Task: estimate the HSE06+rVV10 on r2SCAN+rVV10 geometries result for single Fe atom on freestanding 1T-SnS₂ monolayer with two S vacancies at nearest sites on opposite faces (remark: the same calculation in r2SCAN+rVV10 missed its lab check).
Answer: transition-state energy relative to the isolated atom, for passage through the sheet -2.18 eV and saddle-point energy for permeation through the sheet, relative to an adatom on the pristine sheet 0.81 eV

Task: estimate the r2SCAN+rVV10 on rev-vdW-DF2 geometries result for Cs single atom + V_S(top) in free-standing 1H-NbS₂ monolayer (remark: this method missed its lab check; noisy, as this method makes the sheet falsely magnetic).
Answer: transition-state energy relative to the isolated atom, for passage through the sheet 4.40 eV and saddle-point energy for permeation through the sheet, relative to an adatom on the pristine sheet 8.27 eV

Task: estimate the HSE06+rVV10 on r2SCAN+rVV10 geometries result for one Ag atom on a free-standing pristine PtS₂ monolayer with the octahedral 1T structure (remark: the same calculation in r2SCAN+rVV10 missed its lab check; the highest hop lies on one face, not in the crossing).
Answer: transition-state energy relative to the isolated atom, for passage through the sheet 2.36 eV

Q: What does RPBE on r2SCAN+rVV10 geometries give for single Ir atom on freestanding monolayer 1H-MoS₂ with a top-and-bottom S pair both substituted by O (remark: the same calculation in r2SCAN+rVV10 missed its lab check)?
A: The transition-state energy relative to the isolated atom, for passage through the sheet is 1.64 eV and the saddle-point energy for permeation through the sheet, relative to an adatom on the pristine sheet is 4.08 eV.

Q: What does rev-vdW-DF2 on r2SCAN+rVV10 geometries give for one Ir atom on free-standing graphene with a Stone-Wales defect (remark: the same calculation in r2SCAN+rVV10 missed its lab check; the atom heals the defect; the highest hop lies on one face, not in the crossing)?
A: The transition-state energy relative to the isolated atom, for passage through the sheet is -0.75 eV and the saddle-point energy for permeation through the sheet, relative to an adatom on the pristine sheet is 0.76 eV.

Q: What does HSE06-D3(BJ) on r2SCAN+rVV10 geometries give for a free-standing 1H-WS₂ monolayer with one top-face S monovacancy and a single Br atom on the sheet (remark: r2SCAN+rVV10 missed the one such barrier measured; bonds of the sheet break open; partly strain, at r2SCAN+rVV10's lattice constant)?
A: The energy of the penetration transition state with respect to the isolated atom is 5.99 eV and the energy relative to ½ Br2 (at the transition state for passing through) is 7.14 eV.

Q: What does RPBE on r2SCAN+rVV10 geometries give for one Nb atom on free-standing pristine monolayer 1H-MoTe2 (remark: the same calculation in r2SCAN+rVV10 missed its lab check; the top is a crossing of two electronic states)?
A: The transition-state energy relative to the isolated atom, for passage through the sheet is -1.03 eV.

Task: estimate the RPBE on r2SCAN+rVV10 geometries result for free-standing monolayer 1H-MoS₂ with three empty S columns encircling one ring and one adsorbed W atom (remark: the same calculation in r2SCAN+rVV10 missed its lab check; may not be converged).
Answer: transition-state energy relative to the isolated atom, for passage through the sheet -4.11 eV and saddle-point energy for permeation through the sheet, relative to an adatom on the pristine sheet -2.80 eV

Q: What does HSE06+rVV10 on r2SCAN+rVV10 geometries give for one Mg atom on a substrate-free 1T-ZrS₂ single layer with an isolated S vacancy in the upper atomic plane of S (remark: the same calculation in r2SCAN+rVV10 missed its lab check)?
A: The transition-state energy relative to the isolated atom, for passage through the sheet is 0.48 eV and the saddle-point energy for permeation through the sheet, relative to an adatom on the pristine sheet is 2.14 eV.

Task: estimate the rev-vdW-DF2 on r2SCAN+rVV10 geometries result for single chromium adatom on suspended monolayer InSe without defects (remark: the same calculation in r2SCAN+rVV10 missed its lab check; the top is a crossing of two electronic states).
Answer: transition-state energy relative to the isolated atom, for passage through the sheet -0.93 eV

Q: What does rev-vdW-DF2 give for one Sr atom on free-standing monolayer 1H-TaS2 with one S vacancy in the upper face (remark: the same calculation in r2SCAN+rVV10 missed its lab check)?
A: The transition-state energy relative to the isolated atom, for passage through the sheet is 1.32 eV, the saddle-point energy for Sr permeation through the sheet, relative to bulk Sr is 2.90 eV and the saddle-point energy for permeation through the sheet, relative to an adatom on the pristine sheet is 6.06 eV.

Task: estimate the r2SCAN+rVV10 result for one Cr atom on free-standing monolayer 1H-MoS2 with O in place of one S of the upper face (remark: this method missed its lab check; the path crosses beside the opening).
Answer: transition-state energy relative to the isolated atom, for passage through the sheet 1.71 eV, saddle-point energy for Cr permeation through the sheet, relative to bulk Cr 5.45 eV and saddle-point energy for permeation through the sheet, relative to an adatom on the pristine sheet 3.08 eV

Task: estimate the r2SCAN+rVV10 result for single Ti atom on unsupported 1H-phase MoSe₂ monolayer with a pore left by removing one Mo and its full shell of six Se (remark: this method missed its lab check; may not be converged; the empty opening is metastable).
Answer: transition-state energy relative to the isolated atom, for passage through the sheet -6.50 eV, saddle-point energy for Ti permeation through the sheet, relative to bulk Ti -1.63 eV and saddle-point energy for permeation through the sheet, relative to an adatom on the pristine sheet -4.52 eV

Q: What does r2SCAN+rVV10 give for Zr (single atom) / free-standing 1L h-BN with divacancy (remark: this method missed its lab check; an electronic state is unsure)?
A: The transition-state energy relative to the isolated atom, for passage through the sheet is -7.89 eV, the saddle-point energy for Zr permeation through the sheet, relative to bulk Zr is -1.93 eV and the saddle-point energy for permeation through the sheet, relative to an adatom on the pristine sheet is -6.88 eV.

Task: estimate the r2SCAN+rVV10 result for one Nb adatom on free-standing monolayer h-BN with a tetravacancy (one N and its three neighbours removed) whose 6 rim atoms each hold one H (remark: this method missed its lab check).
Answer: transition-state energy relative to the isolated atom, for passage through the sheet -0.04 eV, saddle-point energy for Nb permeation through the sheet, relative to bulk Nb 6.73 eV and saddle-point energy for permeation through the sheet, relative to an adatom on the pristine sheet 0.89 eV

Q: What does RPBE on r2SCAN+rVV10 geometries give for one Zn atom on free-standing pristine monolayer 1T-HfS2 (remark: the same calculation in r2SCAN+rVV10 missed its lab check; may not be converged)?
A: The transition-state energy relative to the isolated atom, for passage through the sheet is 3.83 eV.

Task: estimate the RPBE on r2SCAN+rVV10 geometries result for a lone Ag adatom on suspended monolayer graphene with a Stone-Wales defect (remark: the same calculation in r2SCAN+rVV10 missed its lab check; the atom heals the defect).
Answer: transition-state energy relative to the isolated atom, for passage through the sheet 6.07 eV and saddle-point energy for permeation through the sheet, relative to an adatom on the pristine sheet 5.82 eV

Task: estimate the r2SCAN+rVV10 result for single Sn atom on free-standing graphene with a six-atom vacancy (one ring removed) whose 6 edge atoms are each terminated by one F (remark: this method missed its lab check; the highest hop lies on one face, not in the crossing).
Answer: transition-state energy relative to the isolated atom, for passage through the sheet 0.07 eV, saddle-point energy for Sn permeation through the sheet, relative to bulk Sn 3.46 eV and saddle-point energy for permeation through the sheet, relative to an adatom on the pristine sheet 0.54 eV

Task: estimate the rev-vdW-DF2 on r2SCAN+rVV10 geometries result for single Ru adatom on a defect-free, free-standing h-BN monolayer (remark: the same calculation in r2SCAN+rVV10 missed its lab check; the top is a crossing of two electronic states).
Answer: transition-state energy relative to the isolated atom, for passage through the sheet 3.80 eV

Task: estimate the HSE06+rVV10 on r2SCAN+rVV10 geometries result for single Zr atom on freestanding 1T-HfS₂ monolayer with two S vacancies at nearest sites on opposite faces (remark: the same calculation in r2SCAN+rVV10 missed its lab check; includes a lasting relaxation of the sheet).
Answer: transition-state energy relative to the isolated atom, for passage through the sheet -3.82 eV and saddle-point energy for permeation through the sheet, relative to an adatom on the pristine sheet 1.18 eV

Q: What does r2SCAN+rVV10 give for single Au atom on freestanding GaSe monolayer with one Se vacancy in the top Se layer (remark: this method missed its lab check; the highest hop lies on one face, not in the crossing)?
A: The transition-state energy relative to the isolated atom, for passage through the sheet is -0.72 eV, the saddle-point energy for Au permeation through the sheet, relative to bulk Au is 3.10 eV and the saddle-point energy for permeation through the sheet, relative to an adatom on the pristine sheet is 0.20 eV.

Task: estimate the RPBE on r2SCAN+rVV10 geometries result for one Ti atom on free-standing graphene with a six-atom hole (one ring) whose 6 rim atoms each carry one H (remark: the same calculation in r2SCAN+rVV10 missed its lab check).
Answer: transition-state energy relative to the isolated atom, for passage through the sheet -0.35 eV and saddle-point energy for permeation through the sheet, relative to an adatom on the pristine sheet 0.77 eV

Task: estimate the RPBE on r2SCAN+rVV10 geometries result for one Ag atom on a free-standing pristine HfSe₂ monolayer with the octahedral 1T structure (remark: the same calculation in r2SCAN+rVV10 missed its lab check; may not be converged).
Answer: transition-state energy relative to the isolated atom, for passage through the sheet 1.66 eV

Task: estimate the rev-vdW-DF2 on r2SCAN+rVV10 geometries result for a single Ti adatom on free-standing pristine monolayer 1H-WSe₂ under 6% biaxial tensile strain (remark: the same calculation in r2SCAN+rVV10 missed its lab check; may not be converged; the highest hop lies on one face, not in the crossing).
Answer: transition-state energy relative to the isolated atom, for passage through the sheet -1.74 eV

Task: estimate the RPBE on rev-vdW-DF2 geometries result for one Hf atom on free-standing monolayer 1H-NbS2 with one S vacancy in the upper face (remark: the same calculation in r2SCAN+rVV10 missed its lab check).
Answer: transition-state energy relative to the isolated atom, for passage through the sheet -4.31 eV and saddle-point energy for permeation through the sheet, relative to an adatom on the pristine sheet 2.57 eV

Task: estimate the r2SCAN+rVV10 result for single Li atom on freestanding 1H-MoS₂ monolayer with an S divacancy formed by removing the top and bottom S atoms of one column (remark: this method missed its lab check; the path crosses beside the opening).
Answer: transition-state energy relative to the isolated atom, for passage through the sheet 1.97 eV, saddle-point energy for Li permeation through the sheet, relative to bulk Li 3.59 eV and saddle-point energy for permeation through the sheet, relative to an adatom on the pristine sheet 3.88 eV

Task: estimate the HSE06+rVV10 on r2SCAN+rVV10 geometries result for a lone Pd adatom on suspended monolayer graphene with a Stone-Wales defect (remark: the same calculation in r2SCAN+rVV10 missed its lab check; the highest hop lies on one face, not in the crossing).
Answer: transition-state energy relative to the isolated atom, for passage through the sheet 3.54 eV and saddle-point energy for permeation through the sheet, relative to an adatom on the pristine sheet 4.73 eV

Q: What does RPBE on r2SCAN+rVV10 geometries give for one Ir atom on a free-standing pristine HfS₂ monolayer with the octahedral 1T structure (remark: the same calculation in r2SCAN+rVV10 missed its lab check; may not be converged)?
A: The transition-state energy relative to the isolated atom, for passage through the sheet is -2.17 eV.

Q: What does r2SCAN+rVV10 give for one Hf adatom on free-standing monolayer h-BN with a tetravacancy (one N and its three neighbours removed) whose 6 rim atoms each hold one H (remark: this method missed its lab check)?
A: The transition-state energy relative to the isolated atom, for passage through the sheet is 0.12 eV, the saddle-point energy for Hf permeation through the sheet, relative to bulk Hf is 6.81 eV and the saddle-point energy for permeation through the sheet, relative to an adatom on the pristine sheet is 0.98 eV.

Q: What does r2SCAN+rVV10 give for one Ir atom on a substrate-free 1T-PtSe₂ single layer with an isolated Se vacancy in the upper atomic plane of Se (remark: this method missed its lab check; may not be converged)?
A: The transition-state energy relative to the isolated atom, for passage through the sheet is -2.41 eV, the saddle-point energy for Ir permeation through the sheet, relative to bulk Ir is 5.17 eV and the saddle-point energy for permeation through the sheet, relative to an adatom on the pristine sheet is 1.42 eV.

Task: estimate the RPBE on r2SCAN+rVV10 geometries result for one Ti atom on a free-standing pristine PtS₂ monolayer with the octahedral 1T structure (remark: the same calculation in r2SCAN+rVV10 missed its lab check; may not be converged).
Answer: transition-state energy relative to the isolated atom, for passage through the sheet -3.40 eV

Task: estimate the r2SCAN+rVV10 result for single Mo atom on freestanding graphene with a V3 defect (remark: this method missed its lab check; may not be converged).
Answer: transition-state energy relative to the isolated atom, for passage through the sheet -7.48 eV, saddle-point energy for Mo permeation through the sheet, relative to bulk Mo -1.49 eV and saddle-point energy for permeation through the sheet, relative to an adatom on the pristine sheet -7.19 eV